Computed values

| crystal | system | functional | remark | result |
|---|---|---|---|---|
| S substituting for Al at the Σ3 (111)[1-10] symmetric tilt grain boundary in CsCl-type RuAl | 3.24 solute atoms per nm² | LAK + Landauer transport | the same calculation in r2SCAN missed its lab check on pure metals' clean boundaries; the functionals differ widely on the added resistance; may not be converged | ΔγGB (specific resistance change from the clean GB) 0.21 fΩ m²; specific resistance 1.73 fΩ m²; mean electron reflection probability 70.7 %; area-normalized Landauer conductance 0.4074 ×10¹⁵ S/m² |
| H solute at a symmetric Σ11 (113)/[1-10] tilt boundary in BCC Mo | interstitial impurity, 1.01 impurity atoms per nm² | LAK + Landauer transport | the same calculation in r2SCAN missed its lab check on pure metals' clean boundaries; may not be converged | ΔγGB (specific resistance change from the clean GB) -0.007 fΩ m²; specific resistance 0.903 fΩ m²; mean electron reflection probability 51.5 %; area-normalized Landauer conductance 0.5701 ×10¹⁵ S/m² |
| hcp Ru (10-13)[1-210] symmetrical tilt grain boundary containing N | interstitial impurity, 2.25 impurity atoms per nm² | PBEsol + Landauer transport | the same calculation in r2SCAN missed its lab check on pure metals' clean boundaries; may not be converged | ΔγGB (specific resistance change from the clean GB) 0.069 fΩ m²; specific resistance 0.389 fΩ m²; mean electron reflection probability 40.5 %; area-normalized Landauer conductance 1.040 ×10¹⁵ S/m² |
| Al at the Σ9 (221)[1-10] symmetric tilt grain boundary in fcc Cu | substituting for Cu, 1.3 solute atoms per nm² | PBEsol + Landauer transport | the same calculation in r2SCAN missed its lab check on pure metals' clean boundaries; the solute hardly binds there; the solute's site lies off the boundary plane; may not be converged | ΔγGB (specific resistance change from the clean GB) 0.003 fΩ m²; specific resistance 0.249 fΩ m²; mean electron reflection probability 22.1 %; area-normalized Landauer conductance 0.8877 ×10¹⁵ S/m² |
| Mn on the Al site at the Σ5 (310)[001] symmetric tilt grain boundary of L1_2 Al3Sc | areal solute density 0.95 atoms/nm² | LDA + Landauer transport | the same calculation in r2SCAN missed its lab check on pure metals' clean boundaries; what a magnetic solute adds depends strongly on the functional; may not be converged | ΔγGB (specific resistance change from the clean GB) 0.080 fΩ m²; specific resistance 1.85 fΩ m²; mean electron reflection probability 51.7 %; area-normalized Landauer conductance 0.2799 ×10¹⁵ S/m² |
| Zn-decorated Σ5 (210)[001] symmetric tilt GB in face-centred cubic Rh | sitting substitutionally on Rh positions, solute excess counted as 6.19 solute atoms per nm² | LAK + Landauer transport | the same calculation in r2SCAN missed its lab check on pure metals' clean boundaries; may not be converged | ΔγGB (specific resistance change from the clean GB) 0.397 fΩ m²; specific resistance 0.698 fΩ m²; mean electron reflection probability 62.4 %; area-normalized Landauer conductance 0.8929 ×10¹⁵ S/m² |
| Ti at the Σ3 (111)[1-10] symmetric tilt grain boundary (coherent twin) in fcc Ir | substituting for Ir, 5.21 solute atoms per nm² | PBEsol with spin–orbit coupling + Landauer transport | the same calculation in r2SCAN missed its lab check on pure metals' clean boundaries; may not be converged | ΔγGB (specific resistance change from the clean GB) 0.272 fΩ m²; specific resistance 0.410 fΩ m²; mean electron reflection probability 42.7 %; area-normalized Landauer conductance 1.042 ×10¹⁵ S/m² |
| P substituting for Co at the Σ5 (310)[001] symmetric tilt grain boundary in fluorite CoSi2 | areal solute density 1.12 atoms/nm² | LAK + Landauer transport | the same calculation in r2SCAN missed its lab check on pure metals' clean boundaries; a lower structure may exist; may not be converged | ΔγGB (specific resistance change from the clean GB) 0.35 fΩ m²; specific resistance 2.83 fΩ m²; mean electron reflection probability 69.0 %; area-normalized Landauer conductance 0.2441 ×10¹⁵ S/m² |
| NiAl (CsCl structure) Σ3 (111)[1-10] STGB containing Cu substituted for Al | areal solute density 3.52 atoms/nm² | PBEsol + Landauer transport | the same calculation in r2SCAN missed its lab check on pure metals' clean boundaries; the solute hardly binds there; the solute's site lies off the boundary plane; may not be converged | ΔγGB (specific resistance change from the clean GB) 0.195 fΩ m²; specific resistance 0.874 fΩ m²; mean electron reflection probability 48.7 %; area-normalized Landauer conductance 0.5570 ×10¹⁵ S/m² |
| interstitial C at the 104° (2 -3 5)/(-1 0 -1) asymmetric grain boundary in MnP-type NiSi | ML-potential energy ranking 3 of 147 (1 = lowest energy), solute loading 0.79 atoms per nm² | PBEsol + Landauer transport | the same calculation in r2SCAN missed its lab check on pure metals' clean boundaries; may depend on the cell's size; may not be converged | ΔγGB (specific resistance change from the clean GB) -0.085 fΩ m²; specific resistance 1.76 fΩ m²; average electron reflection coefficient, incident from the (2 -3 5) grain 49.8 %; average electron reflection coefficient, incident from the (-1 0 -1) grain 53.6 %; area-normalized Landauer conductance 0.2931 ×10¹⁵ S/m² |
| Si substituting for Al at the (101)[010] symmetric tilt grain boundary in θ-CuAl2 | areal solute density 1.08 atoms/nm² | PBEsol + Landauer transport | the same calculation in r2SCAN missed its lab check on pure metals' clean boundaries; a lower structure of the clean boundary exists; may not be converged | ΔγGB (specific resistance change from the clean GB) 0.029 fΩ m²; specific resistance 0.666 fΩ m²; mean electron reflection probability 40.2 %; area-normalized Landauer conductance 0.6041 ×10¹⁵ S/m² |
| S substitutionals on Ti sites at the (101) TB in C54 TiSi2 | 2.49 nm⁻² solute, setting a < b < c | LAK + Landauer transport | the same calculation in r2SCAN missed its lab check on pure metals' clean boundaries; the solute changed the boundary's structure; may not be converged | ΔγGB (specific resistance change from the clean GB) 0.473 fΩ m²; specific resistance 1.44 fΩ m²; mean electron reflection probability 48.2 %; area-normalized Landauer conductance 0.3352 ×10¹⁵ S/m² |
| substitutional Ta on the Mo site at the (112)[1-10] symmetric tilt grain boundary of C11b MoSi2 | areal solute density 2.44 atoms/nm² | r²SCAN + Landauer transport | this method missed its lab check on pure metals' clean boundaries; may not be converged; sensitive to the cell, as the crystal has few channels | ΔγGB (specific resistance change from the clean GB) 17.6 fΩ m²; specific resistance 32.4 fΩ m²; mean electron reflection probability 80.8 %; area-normalized Landauer conductance 0.02494 ×10¹⁵ S/m² |